| formula | symmetry | case | method | result |
|---|---|---|---|---|
| A15 V3Ir | Pm-3n | - | HISS | frequency of the lowest Γ-point optical mode (negative values denote imaginary frequencies) 153.3 1/cm |
| GaLaOSe<sub>2</sub> | No. 39 | - | SevenNet-0+D3(BJ) (machine-learned potential) | frequency of the lowest Γ-point optical mode (negative values denote imaginary frequencies) -104.1 1/cm |
| GaAlAs2 | Pmm2 | - | PBEsol | frequency of the lowest Γ-point optical mode (negative values denote imaginary frequencies) 58.81 1/cm |
| PtGeS | Pca21 | - | r2SCAN | frequency of the lowest Γ-point optical mode (negative values denote imaginary frequencies) 109.9 1/cm; isotropic average of the lattice thermal conductivity tensor at 300 K 22.16 W/m·K; direction-averaged lattice contribution to the thermal conductivity at 300 K with every element isotopically pure 22.98 W/m·K |
| L10 NiFe | P4/mmm | +0.5% biaxial strain in the (110) plane | HSE03 | frequency of the lowest Γ-point optical mode (negative values denote imaginary frequencies) 199.2 1/cm |
| Rb2AuCuTe2 | C2/m | - | rev-vdW-DF2 | frequency of the lowest Γ-point optical mode (negative values denote imaginary frequencies) 14.89 1/cm |
| Sn<sub>3</sub>Si<sub>5</sub>GeC<sub>3</sub> | No. 8 | -3% isotropic strain within the (001) plane | r2SCAN | frequency of the lowest Γ-point optical mode (negative values denote imaginary frequencies) 101.8 1/cm |
| Bi<sub>3</sub>AuCu | No. 11 | - | PBEsol | frequency of the lowest Γ-point optical mode (negative values denote imaginary frequencies) 33.86 1/cm |